Simulation summary

With r2SCAN, we obtain for triclinic Ba2PbAmO6 [P-1] an effective electron mass along c* of 0.29 m0, a m_e* at 3° from b of 1.8 m0 and an electron effective mass in a direction tilted 3 degrees from the a axis of 1.8 m0.

Calculations on orthorhombic TlO(OH) [Pmn2_1] with r2SCAN yield an a-axis electron effective mass of 0.20 m0, an electron effective mass along [010] of 0.21 m0 and an electron effective mass along c of 0.22 m0.

With r2SCAN, we obtain for rhombohedral Na3Cr3GeSe8 [R-3m] a m_e* in the ab plane of 0.38 m0 and an electron effective mass along c of 0.95 m0.

Calculations on trigonal InCrUO6 [P-31c] with r²SCAN+U yield an electron effective mass along c of 35 m0.

With r²SCAN+U, we obtain for monoclinic MgCoGe2O6 [P2_1/c] an electron m* at 5° relative to the c axis of 0.36 m0, an electron mass in a direction 5° away from the perpendicular to the b–c plane of 0.39 m0 and an electron effective mass along [010] of 0.40 m0.

Calculations on TlCdScF6 [Imma] with r2SCAN yield an electron effective mass along [010] of 1.0 m0, an a-axis electron effective mass of 1.8 m0 and an electron effective mass along c of 2.3 m0.

Calculations on trigonal mercuric subsulfate [P3_1] with r2SCAN yield a m_e* in the ab plane of 0.34 m0 and an electron effective mass along c of 0.53 m0.

With r2SCAN, we obtain for tetragonal Pr2Fe2O3Se2 [I4/mmm] a m_e* in the ab plane of 21 m0.

With r²SCAN+U, we obtain for orthorhombic Mn2P4O13 [C222_1] an electron effective mass along [010] of 3.6 m0 and an electron effective mass along c of 5.0 m0.

With r²SCAN+rVV10, we obtain for tetragonal Cs2PtBr4 [P4/mmm] a m_e* in the ab plane of 0.59 m0 and an electron effective mass along c of 13 m0.

Calculations on orthorhombic LiCuSbO4 [Imma] with r2SCAN yield an a-axis electron effective mass of 2.1 m0, an electron effective mass along [010] of 4.3 m0 and an electron effective mass along c of 29 m0.

Calculations on rhombohedral K2U3SnS8 [R3m] with r²SCAN+rVV10 yield a m_e* in the ab plane of 2.2 m0.

With r²SCAN+rVV10, we obtain for orthorhombic CaPb3S4 [Cmmm] an a-axis electron effective mass of 0.15 m0, an electron effective mass along c of 0.16 m0 and an electron effective mass along [010] of 0.60 m0.

Calculations on monoclinic LiInWF6 [C2/c] with r²SCAN+U yield a m_e* (14° from [101]) of 4.2 m0 and an electron effective mass along [010] of 37 m0.

Calculations on monoclinic V2O3(SeO3)2 [P2_1/c] with r²SCAN+rVV10 yield a m_e* (17° from [101]) of 3.1 m0, an electron effective mass along [010] of 9.3 m0 and a m_e* (19° from [10−1]) of 15 m0.

Calculations on Fr2MoOF5 [I4mm] with r²SCAN+U yield a m_e* in the ab plane of 9.4 m0 and an electron effective mass along c of 16 m0.

Calculations on LiBaScSe3 [Cmcm] with r2SCAN yield an a-axis electron effective mass of 0.34 m0, an electron effective mass along [010] of 0.82 m0 and an electron effective mass along c of 1.0 m0.

Calculations on tetragonal SrCuAs [I4_1md] with r2SCAN yield a m_e* in the ab plane of 0.65 m0 and an electron effective mass along c of 18 m0.

With r²SCAN+rVV10, we obtain for triclinic C16H18RuS2 [P-1] an electron m* at 8° relative to the c axis of 1.9 m0, a m_e* at 16° from the (010) plane normal of 3.3 m0 and an electron mass in a direction 3° away from the perpendicular to the b–c plane of 35 m0.

With r2SCAN, we obtain for trigonal CaMg2RuH8 [P-3m1] a m_e* in the ab plane of 0.74 m0 and an electron effective mass along c of 0.60 m0.

Calculations on CdFeCl4 [I-4] with r²SCAN+U+rVV10 yield a m_e* in the ab plane of 1.7 m0 and an electron effective mass along c of 1.0 m0.

With r²SCAN+rVV10, we obtain for tetragonal iron thioindate [I-42m] a m_e* in the ab plane of 0.47 m0 and an electron effective mass along c of 0.37 m0.

Calculations on monoclinic Cs6AuH3F2 [C2/m] with r²SCAN+rVV10 yield an electron effective mass along [010] of 0.27 m0, an electron effective mass along c of 0.54 m0 and an effective electron mass along a* of 7.9 m0.

With r²SCAN+rVV10, we obtain for monoclinic CsKCdBr4 [P2_1/m] an electron effective mass along [010] of 0.42 m0, an electron effective mass at 8° from c* of 0.45 m0 and an electron effective mass in a direction tilted 8 degrees from the a axis of 0.49 m0.

With r²SCAN+rVV10, we obtain for tetragonal Cs2SeBr2F4 [I4/mmm] an electron effective mass along c of 0.11 m0.

Calculations on triclinic C14H15NO4 [P-1] with r²SCAN+rVV10 yield a m_e* at 3° from b of 6.5 m0 and an electron mass in a direction 8° away from the perpendicular to the b–c plane of 44 m0.

With r²SCAN+U, we obtain for Mg2FeO4 [Cmmm] an electron effective mass along c of 0.87 m0, an a-axis electron effective mass of 2.0 m0 and an electron effective mass along [010] of 3.1 m0.

With r²SCAN+rVV10, we obtain for KAlTe2 [C2/c] an electron effective mass in a direction tilted 8 degrees from the a axis of 0.39 m0, an electron effective mass along [010] of 0.42 m0 and an electron effective mass at 8° from c* of 2.0 m0.

With r²SCAN+rVV10, we obtain for triclinic C18H19NO2 [P-1] a m_e* (16° from [111]) of 8.6 m0, a m_e* (25° from [10−1]) of 15 m0 and a m_e* (14° from [01−1]) of 30 m0.

Calculations on monoclinic RbIn2MoF8 [C2/m] with r²SCAN+U yield an electron effective mass along c of 0.38 m0, an electron effective mass along [010] of 4.3 m0 and an effective electron mass along a* of 5.1 m0.

Calculations on monoclinic NaNpWO4(SO4) [C2] with r2SCAN yield an electron mass in a direction 11° away from the perpendicular to the b–c plane of 3.9 m0, an electron effective mass along [010] of 5.0 m0 and an electron m* at 11° relative to the c axis of 14 m0.

Calculations on triclinic Zr7O11N2 [P1] with r2SCAN yield a m_e* (17° from [10−1]) of 6.0 m0, a m_e* at 11° from b of 8.2 m0 and a m_e* (17° from [1−11]) of 11 m0.